Simulation summary

According to r2SCAN, Sr29Ac2O32 [C2/m] has a V/N of 17.6 A^3/atom.
According to r2SCAN, Ba$_{23}$PbSb$_{8}$(BO$_{3}$)$_{8}$ [P3m1, #156] has a K$_{0}$ of 47 GPa.
At the r2SCAN+rVV10 level, Cs2YNi4Ge4 [I4/mmm] shows a V/N of 25.1 A^3/atom.
According to r2SCAN, Sc2Hf5Zr3C5N5 [P2/c] has a calculated density of 9.46 g cm⁻³, an energy relative to competing phases of 16 meV atom⁻¹, a cohesive energy of 7.56 eV/atom and a N(E$_{F}$) of 0.17 per eV per atom.
According to r2SCAN, Ag$_{2}$HgGeS$_{4}$ [I-42m, #121] has a calculated density of 5.53 g cm⁻³, an energy relative to competing phases of 11 meV atom⁻¹ and a cohesive energy of 3.01 eV/atom. As measured, Ag2HgGeS4 (orthorhombic) has a density of 5.629 g/cm³ (X-ray density).
According to r2SCAN, the Ta$_{2}$VB$_{4}$ (112) surface [Immm, #71] has a work function Φ of 4.42 eV.
At the r2SCAN+rVV10 level, Ta2Mo3O14 [R-3m] shows a total magnetic moment per atom of 0.00 μB/atom.
According to r2SCAN+rVV10, K$_{2}$ZnZrSe$_{3}$S [Pm, #6] has a K$_{0}$ of 42 GPa.
According to r2SCAN, NaGdGe$_{28}$Se$_{6}$S$_{24}$ [P-1, #2] (remark: the magnetic order is undecided) has a total magnetic moment per atom of 0.12 μB/atom.
At the r2SCAN level, TaNiGe [F-43m, #216] shows a ΔE$_{f}$ of -0.25 eV/atom.
At the r2SCAN level, the ScMnCo$_{2}$ (331) surface [Fm-3m, #225] shows a work function Φ of 3.70 eV.
According to r2SCANh, Fe$_{6}$AlMoP$_{8}$Se$_{8}$ [P1, #1] has a total magnetic moment per atom of 0.04 μB/atom.
At the HSE06 level, Bi$_{2}$MgO$_{4}$ [P4$_{2}$/mbc, #135] shows a theoretical VBM–CBM gap of 3.49 eV.
According to HSEsol, Cu$_{16}$Zn$_{8}$Sn$_{7}$AsPTe$_{7}$Se$_{24}$ [Cm, #8] has a theoretical VBM–CBM gap of 0.40 eV.
According to the study of doping limits (r2SCAN, against HSE06's band edges), Sr4ScIrSb2O12 [R-3] has a p-type Fermi level limit above E$_{v}$ of 0.72 eV and an n-type Fermi-level limit below E$_{C}$ of 1.50 eV.
At the r2SCAN level, interstitial He in Al2TiO5 [C2/m] shows a single-atom helium binding energy in the host of -0.12 eV, a volume occupied by a single inserted He atom of 1.7 Å^3 and a M$_{tot}$(host cell + one He atom) − M$_{tot}$(host cell) of 0.00 μ_B.